Computed values

Calculations on a (100)-oriented surface of In1 Pt2 Sc2 (space group P4/mbm, no. 127) (11.3 Å film) with DFT-PBEsol yield a surface energy of 1.62 J/m2.
With DFT-PBEsol, we obtain for a (001)-oriented surface of Ni5 P1 Pt6 (space group Immm, no. 71) (5.7 Å film) a magnetic moment of 0.36 μB/atom.
Calculations on Ti-site Zr in Ba2 Fe1 O6 Ti1 (space group Fm3̄m, no. 225) (1 in 4) with r2SCAN+rVV10 yield a substitution energy of -1.05 eV.
Calculations on Al-site Zn (14-fold site) in Al3 Pt1 Ru2 (space group Cmmm, no. 65) (1 in 12) with DFT-r2SCAN yield a lattice constant a of 4.190 Å, a lattice constant b of 12.60 Å, a lattice constant c of 3.067 Å, a mean distance from the doped site to its 14 nearest neighbours of 2.774 Å and a change in volume per atom of 0.127 %.
With DFT-PBEsol, we obtain for Ge2 Nb2 Si4 W1 (space group C2, no. 5) a formation energy of -0.46 eV/atom.
With DFT-HSE06, we obtain for a (101)-oriented surface of Ba1 La2 O2 (space group I4/mmm, no. 139) (4.1 Å film) (remark: doubtful: this k-mesh is coarse for a metal) an electron affinity of 1.96 eV.
With OFR2, we obtain for the neutral C vacancy (next to 4 Ta and 1 Ti) in C3 Si1 Ta3 Ti1 (space group Cm, no. 8) (24-atom cell, from the pure elements) (remark: doubtful: it includes the strain energy of another functional's geometry) a formation energy of 1.82 eV.
Calculations on Ba5 Bi5 Ga2 (space group C2/m, no. 12) with PET-OMAD-S (machine-learned potential) yield a bulk modulus of 29 GPa.
With DFT-r2SCAN, we obtain for a two-dimensional crystal of Fe1 Ni1 Se4 (space group C2/m, no. 12) (1 layer) a magnetic moment of 0.30 μB/atom.
With r2SCAN+SOC, we obtain for a (110)-oriented surface of Al1 Mo1 Ta1 Ti1 (space group P4mm, no. 99) (9.2 Å film) a work function of 4.85 eV.
With DFT-HSE06, we obtain for the (100) surface of Ti2RuSi2 (space group P4/mbm) (6.1 Å film) (remark: doubtful: it includes the strain energy of another functional's geometry) a surface energy of 2.59 J/m2.
With DFT-r2SCAN, we obtain for Fe2 Nb1 P2 Zr1 (space group Pmn2₁, no. 31) a lattice constant a of 3.653 Å, a lattice constant b of 6.220 Å, a lattice constant c of 6.958 Å, a density of 7.516 g/cm³, a mean distance to the nearest neighbour of 2.370 Å and a mean distance from P to its 9 nearest neighbours of 2.487 Å.
Calculations on the neutral Cu vacancy (6-fold site) in Cu7 O12 Y1 (space group Im3̄, no. 204) (40-atom cell) with DFT-PBEsol yield a density of states within about 0.4 eV of the Fermi level of 0.479 states/eV per atom.
With DFT-HSE06, we obtain for Ca-site In (11-fold site) in Ca3 O1 Si1 (space group Imma, no. 74) (1 in 18) (remark: doubtful: it includes the strain energy of another functional's geometry) a substitution energy of 2.20 eV.
With HSE03, we obtain for the (100) surface of W3Al8 (space group C2/m) (8.9 Å film) a calculated band gap of 0.00 eV.
Calculations on CsClF2 (space group Pnnm) with r2SCAN+D3(BJ)-ATM (remark: doubtful: it relaxed to a cell whose proportions differ from the given one's by over 8%) yield a formation energy of -1.88 eV/atom.
Calculations on a (010)-oriented surface of Mg2 Nb2 O7 (space group C2/m, no. 12) (13.1 Å film) with DFT-HSE06 yield a calculated band gap of 5.25 eV.
With vdW-DF-C09, we obtain for a two-dimensional crystal of Cd1 Se1 Sn1 Te1 (space group R3m, no. 160) (3 layers) (remark: doubtful) a work function of 4.57 eV.
With DFT-r2SCAN, we obtain for Bi2 N2 O1 S1 Th4 (space group C222, no. 21) a hole mass (harmonic mean over directions) of 0.254 m_e, a shear modulus (Hill average) of 31.09 GPa, a Young's modulus (Hill average) of 83.20 GPa, an energy of mixing from Th2NBiO and Th2NBiS in the I-4m2 structure of -23.40 meV/atom, a Poisson's ratio (Hill average) of 0.338 and a longitudinal speed of sound in a polycrystal of 3.556 km/s.
Calculations on a (100) film of HgZnSe2 (about 11 Å thick ({10-10} on the underlying hexagonal axes), with Te for the outermost Se) with HSEsol yield a calculated band gap of 1.17 eV.
With DFT-PBEsol, we obtain for the neutral O vacancy in Ba1 La1 O1 (space group P4/nmm, no. 129) (24-atom cell, from the pure elements) (remark: doubtful: it relaxed to a cell whose proportions differ from the given one's by over 8%) a formation energy of 6.10 eV.
Calculations on Si-site Ag (site 2 of 3) in orthorhombic BaSi₂ (1 in 16) with DFT-r2SCAN yield a net spin moment of the cell of 1 μB and a largest spin moment on one atom of 0.100 μB.
With DFT (LDA), we obtain for the neutral Rh vacancy in Ga6 Rh1 Sr1 (space group P4/mmm, no. 123) (32-atom cell, from the pure elements) (remark: doubtful: it includes the strain energy of another functional's geometry) a formation energy of 2.40 eV.
With DFT-HSE06, we obtain for a (110)-oriented surface of Co1 Fe2 Ni2 Pt1 (space group P4mm, no. 99) (5.5 Å film) a magnetic moment of 1.77 μB/atom.
Calculations on vanadium-site Cr in Nb7 V1 (space group I4/mmm, no. 139) (1 in 4) with BEEF-vdW yield a density of states within about 0.4 eV of the Fermi level of 1.475 states/eV per atom.
Calculations on the (11-20) surface of Ta3C2 (space group R-3m) (7.8 Å film) with DFT-HSE06 (remark: doubtful: it includes the strain energy of another functional's geometry) yield a surface energy of 3.80 J/m2.
Calculations on a (110)-oriented surface of Al1 Ga1 In2 Se6 (space group C2/c, no. 15) (8.7 Å film) with DFT-HSE06 yield a calculated smallest direct gap of 2.303 eV.
With MS2, we obtain for C4 Ge4 Si3 Sn5 (space group Cm, no. 8) (remark: doubtful: it includes the strain energy of another functional's geometry) an energy of mixing from Si2CGe and Sn2CGe in the Pmc21 structure of -39.39 meV/atom.
Calculations on Co5 Rh2 (space group R3̄m, no. 166) with DFT-PBEsol yield a volume of 11.6 Å³/atom.
Calculations on a (100)-oriented surface of Ni1 Pd3 (space group I4/mmm, no. 139) (7.6 Å film) with HSE03 (remark: doubtful: it includes the strain energy of another functional's geometry) yield a surface energy of 1.21 J/m2.
Calculations on Al-site In in Al1 Bi1 O6 Ru2 (space group R3, no. 146) (1 in 4) with MS0 yield a density of states within about 0.4 eV of the Fermi level of 0.294 states/eV per atom, a spin polarisation near the Fermi level of -47.21 %, a net spin moment of the cell of 7.998 μB and a largest spin moment on one atom of 0.984 μB.
With DFT-PBEsol, we obtain for the neutral Ni vacancy in Ca1 Cu1 Ni1 Si2 (space group I4̄m2, no. 119) (25-atom cell) a density of states within about 0.4 eV of the Fermi level of 0.473 states/eV per atom.